Simulation summary

IrAgNi2Al4 intermetallic (#166) | PET-OMat-S (machine-learned potential) | ΔE_f -0.53 eV per atom